We ran strained cells' levels (r2SCAN, without spin-orbit coupling) on Ga4As3SCl (Pmn21, orthorhombic) (temperature: 300, bands: hse06, carriers: electrons, doping: 19) and found that its electron deformation potential is 4.1 eV.
When RbSnSiH (P3m1) (temperature: 300, bands: hse06, carriers: electrons, doping: 19) is calculated with strained cells' levels (r2SCAN, without spin-orbit coupling), the electron deformation potential is 6.4 eV.
We ran strained cells' levels (r2SCAN, without spin-orbit coupling) on Bi2S3 (R-3m, rhombohedral) (temperature: 300, bands: hse06, carriers: electrons, doping: 19) and found that its electron deformation potential is 4.3 eV.
When InSi2SCl (P3m1) (temperature: 300, bands: hse06, carriers: electrons, doping: 19) is calculated with strained cells' levels (r2SCAN, without spin-orbit coupling), the electron deformation potential is 1.7 eV.